DFT results

DFT (r2SCAN) predicts that RuZrSr2O6 in P4/mbm (under uniaxial strain of -1% in the [110] direction) has a density of states N(E) averaged over approximately EF ± 0.4 eV of 0.348 states/eV per atom.
DFT-PBE predicts that TlAlPt4P3I3 in P3m1 (under uniaxial strain of -4.5% in the [0001] direction) has a density of states N(E) averaged over approximately EF ± 0.4 eV of 0.403 states/eV per atom.
PBE+D3(BJ) predicts that Mo2W2SeTe7 in Pm (+2% equibiaxial strain in (001), other strain components zero) has a density of states N(E) averaged over approximately EF ± 0.4 eV of 0.341 states/eV per atom, an elastic strain energy of 11.04 meV per atom and a mean in-plane stress (negative in compression) of 3.502 GPa.
DFT (LDA) gives TlSbSeTe in Pmm2 a density of states N(E) averaged over approximately EF ± 0.4 eV of 0.505 states/eV per atom.